Simulation summary

When OH⁻ attack on an In(OH)<sub>2</sub>(H<sub>2</sub>O)-AsH<sub>2</sub> cluster representing InAs with In–As bond rupture in aqueous medium (6 additional explicit water molecules, 1 M etchant, hydrolysis) is calculated with ωB97M-V/SMD//B3LYP-D4 (remark: this method missed its lab check; the metal has fewer neighbors than in many solids, so may react far more easily than its film; the metal may hold too few waters; ωB97M-V's barriers on metals are below measured ones), the gas-phase electronic contribution to the activation free energy at 25 °C is 87.8 kJ/mol, the solvation contribution to the Gibbs free energy of activation (implicit solvent, 25 °C) is 33.8 kJ/mol, the zero-point energy contribution to the Gibbs free energy of activation at 25 °C is -18.5 kJ/mol, the thermal correction to ΔH‡ at 25 °C (ZPE not included) is -0.3 kJ/mol and the entropic component of the activation free energy (−TΔS, 25 °C) is 0.4 kJ/mol.